According to DFT (PBEsol), Li$_{2}$Nb$_{3}$O$_{6}$ (#193) has a formation energy of -2.50 eV atom⁻¹.
According to strained cells' stresses (r2SCAN), VCoSi (#216) (temperature: 300, bands: hse06, carriers: holes, doping: 19) has a longitudinal modulus used as AMSET input of 367 GPa.
At the DFT (r2SCAN) level, CuAuAl$_{2}$Te$_{4}$ (#121) shows a density of 5.99 g/cm^3, an energy above the convex hull of competing phases of 34 meV/atom and an atomization energy per atom of 3.32 eV atom⁻¹.
At the DFT (r2SCAN) level, Li$_{2}$RhH$_{3}$ (#65) shows a shear modulus of 58 GPa and a Young's modulus of elasticity of 144 GPa.
According to DFT (PBEsol), Mo$_{2}$TcGe (#131) has a formation energy of -0.13 eV atom⁻¹.
According to DFT (r2SCAN), chalcopyrite ZnGeAs2 (I-42d) has a density of 5.30 g/cm^3, an energy above the convex hull of competing phases of -61 meV/atom and an atomization energy per atom of 2.99 eV atom⁻¹. Experimentally, it has a density of 5.32 g/cm³ (chalcopyrite).
At the DFT (r2SCAN) level, Ba4SrO4 (I4mm) shows a calculated band-gap energy of 0.00 eV.
According to anisotropic Eliashberg theory in r2SCAN, ScBe$_{2}$C$_{2}$ (#164) (spin-orbit: if heavy) has a T$_{c}$ (anisotropic Eliashberg, r2SCAN, any SOC correction included) of 3.9 K.
At the DFT (r2SCAN) level, Ba2BiCdO6 (Fm-3m) shows a volume per atom of 15.4 Å^3/atom.
According to hybrid DFT (HSE06), Sr$_{2}$MgC$_{6}$O$_{6}$N$_{6}$ (#148) has a volume per atom of 10.7 Å^3/atom.
At the DFT (r2SCAN) level, Tl2HgS2 (P-1) shows a net magnetic moment μ of 0.00 μB/atom.
According to DFT (r2SCAN), In$_{9}$S$_{10}$ (#164) has a formation energy of -0.70 eV atom⁻¹.
According to r2SCAN+rVV10, BiMgCdAlTe$_{2}$ (#156) has a net magnetic moment μ of 0.00 μB/atom.
At the Boltzmann equation in the hybrid HSE06 level, ZnNi$_{2}$O$_{4}$ (#141) (temperature: 300) shows an avg. phonon linewidth/frequency (300 K, BTE, HSE06) of 1.03 % and an off-diagonal fraction κ$_{OD}$/κ$_{L}$ at 300 K from phonon Boltzmann transport at the HSE06 level of 1.88 %.
At the r2SCAN+U level, Mo2P4O15 (P21) shows a density of 3.19 g/cm^3 and an energy above the convex hull of competing phases of -14 meV/atom.
According to isotropic Eliashberg theory in r2SCAN, La5Ni2Al3 (Cmcm) has a superconducting T$_{c}$ within the isotropic approximation to Eliashberg theory of 4.5 K.